First-principles data

Pt5Cu7 [C2/m] / HISS / D(E) averaged from about 0.4 eV below to about 0.4 eV above EF: 0.313 states/eV per atom
LaYAsSb [R3m, rhombohedral], neutral La_Y, cell size N_atoms = 28 / hybrid DFT (HSE06) / D(E) averaged from about 0.4 eV below to about 0.4 eV above EF: 0.093 states/eV per atom
Cu2ZrTe3 [C2/m, monoclinic], P_Te (next to 2 Cu and 2 Zr), 1 in every 12 substituted / DFT (LDA) / D(E) averaged from about 0.4 eV below to about 0.4 eV above EF: 0.280 states/eV per atom
Ta2Pt9Ag [P4/mmm] / r2SCAN-L / D(E) averaged from about 0.4 eV below to about 0.4 eV above EF: 0.420 states/eV per atom
MgPt2In [P4/mmm, tetragonal], Zn_In, 1 in every 8 substituted / hybrid DFT (HSE06) / D(E) averaged from about 0.4 eV below to about 0.4 eV above EF: 0.211 states/eV per atom
MgRhCo2C [P4/mmm, tetragonal], neutral V_Rh, cell size N_atoms = 30 / DFT (PBEsol) / D(E) averaged from about 0.4 eV below to about 0.4 eV above EF: 0.871 states/eV per atom / spin polarization near the Fermi level: -26.33 % / M_tot per cell: 5.01 Bohr magnetons / highest spin moment of any atom: 0.550 Bohr magnetons
FePt4Ni3 [P4mm, tetragonal], neutral Fe_Pt (next to 4 Fe, 4 Ni and 4 Pt), cell size N_atoms = 32 / DFT (r2SCAN) / D(E) averaged from about 0.4 eV below to about 0.4 eV above EF: 0.841 states/eV per atom / spin polarization near the Fermi level: -54.17 % / M_tot per cell: 30.86 Bohr magnetons / highest spin moment of any atom: 3.354 Bohr magnetons
B2 RhIn, Si_In, x_Si = 12.5% / DFT (r2SCAN) / D(E) averaged from about 0.4 eV below to about 0.4 eV above EF: 0.550 states/eV per atom
Zr3Ge [P1], neutral Zr vacancy (4-fold site), 32-atom cell / DFT (r2SCAN) / D(E) averaged from about 0.4 eV below to about 0.4 eV above EF: 0.950 states/eV per atom
Pd7WAl16 [Fmmm, orthorhombic], small pair separation / HSE03 / D(E) averaged from about 0.4 eV below to about 0.4 eV above EF: 0.332 states/eV per atom
Ca4Cu [Pm-3m, cubic], Pd_Cu, 1 in every 8 substituted / r2SCAN+SOC / D(E) averaged from about 0.4 eV below to about 0.4 eV above EF: 0.924 states/eV per atom
MgTi2Rh3 [P4/mmm, tetragonal], neutral V_Ti, cell size N_atoms = 24 / HSE03 / D(E) averaged from about 0.4 eV below to about 0.4 eV above EF: 0.318 states/eV per atom
UNi2P2 [I4/mmm, tetragonal], neutral P_Ni, cell size N_atoms = 25 / DFT (PBEsol) / D(E) averaged from about 0.4 eV below to about 0.4 eV above EF: 1.234 states/eV per atom / spin polarization near the Fermi level: 33.76 % / M_tot per cell: 6.238 Bohr magnetons / highest spin moment of any atom: 1.148 Bohr magnetons
Hf4C2AsTe [P-6m2], B substituting for C, 1 in 8 / DFT (r2SCAN) / D(E) averaged from about 0.4 eV below to about 0.4 eV above EF: 0.342 states/eV per atom
Mg3Zn8Al [R3m, rhombohedral] / DFT (r2SCAN) (remark: doubtful) / D(E) averaged from about 0.4 eV below to about 0.4 eV above EF: 0.251 states/eV per atom
Nb2Cr3Co [R-3m], Ni substituting for Co, 1 in 4 / DFT (r2SCAN) / D(E) averaged from about 0.4 eV below to about 0.4 eV above EF: 1.262 states/eV per atom
Ba5Pd2Bi [Fmmm, orthorhombic], neutral Pd_i, cell size N_atoms = 32 / hybrid DFT (HSE06) / D(E) averaged from about 0.4 eV below to about 0.4 eV above EF: 0.656 states/eV per atom
Au4Cu3In [Fmmm, orthorhombic] / DFT (r2SCAN) / D(E) averaged from about 0.4 eV below to about 0.4 eV above EF: 0.297 states/eV per atom
Ti4SiCN [Cmc21, orthorhombic] / DFT (r2SCAN) / D(E) averaged from about 0.4 eV below to about 0.4 eV above EF: 0.441 states/eV per atom / mixing energy relative to Ti4SiN2 and Ti4SiC2 in the Cmcm structure: -14.91 meV per atom
Mn13Fe3 [Amm2, orthorhombic], Ni_Fe (next to 2 Fe and 10 Mn), 1 in every 6 substituted / DFT (PBEsol) (remark: doubtful) / D(E) averaged from about 0.4 eV below to about 0.4 eV above EF: 1.224 states/eV per atom / spin polarization near the Fermi level: -2.99 % / M_tot per cell: 2.456 Bohr magnetons / highest spin moment of any atom: 1.422 Bohr magnetons
In5Ga2Te5Se2 [Cm] / DFT (r2SCAN) / D(E) averaged from about 0.4 eV below to about 0.4 eV above EF: 0.391 states/eV per atom
Pd12In3Sn [P4/mmm, tetragonal], Hg_In (site 1 of 2), 1 in every 6 substituted / DFT (PBEsol) / D(E) averaged from about 0.4 eV below to about 0.4 eV above EF: 0.757 states/eV per atom
LaRhSiN [P4/nmm, tetragonal], neutral La_Rh, cell size N_atoms = 32 / DFT (r2SCAN) / D(E) averaged from about 0.4 eV below to about 0.4 eV above EF: 0.332 states/eV per atom
AgCu4Zn8 [C2/m, monoclinic], neutral V_Zn (site 3 of 4), cell size N_atoms = 26 / DFT (LDA) / D(E) averaged from about 0.4 eV below to about 0.4 eV above EF: 0.268 states/eV per atom